Calculated properties

At the r²SCAN level, Ta$_3$W (Immm) shows an energy of the cheapest swap of two unlike atoms of 0.11 eV.
At the r²SCAN level, BaMn$_2$Sn$_2$ (I4/mmm) shows an energy of the cheapest swap of two unlike atoms of 1.97 eV.
According to r²SCAN, RhAl$_2$ (Fm$\bar{3}$m) (elements: metals) has an energy of the cheapest swap of two unlike atoms of 3.12 eV.
According to r²SCAN, Rh$_2$In (Pnma) has an energy of the cheapest swap of two unlike atoms of 0.36 eV.
At the r2SCAN+U level, Ni2V2O7 (P21/c) shows an energy of the cheapest swap of two unlike atoms of 2.78 eV.
According to r²SCAN, FeAl$_5$ (I4/mcm) has an energy of the cheapest swap of two unlike atoms of 1.09 eV.
At the r²SCAN level, BaMg$_2$Ge$_2$ (I4/mmm) shows an energy of the cheapest swap of two unlike atoms of 1.98 eV.
At the r²SCAN level, Mn4FeGe (Cmmm) shows an energy of the cheapest swap of two unlike atoms of 0.13 eV.
At the r²SCAN level, HfMoSb$_4$ (Cm) shows an energy of the cheapest swap of two unlike atoms of 0.21 eV.
According to r²SCAN, Hf2AgN (Cmcm) has an energy of the cheapest swap of two unlike atoms of 3.54 eV.
According to r²SCAN, FeB4 (Pnnm) (remark: another defect is cheaper) has an energy of the cheapest swap of two unlike atoms of 3.16 eV.
According to r2SCAN+rVV10, eta2-CuAl has an energy of the cheapest swap of two unlike atoms of 0.71 eV.
At the r²SCAN level, Cu2GeTeS2 (Cc) (elements: metals) shows an energy of the cheapest swap of two unlike atoms of 1.17 eV.
At the r²SCAN level, Fe6Ga2Al (P-3m1) (elements: metals) shows an energy of the cheapest swap of two unlike atoms of -0.01 eV.
According to r²SCAN, Fe4Ni5 (I4/mmm) has an energy of the cheapest swap of two unlike atoms of 0.01 eV.
At the r²SCAN level, MnCo5Al4 (R-3m) (elements: metals) shows an energy of the cheapest swap of two unlike atoms of 0.14 eV.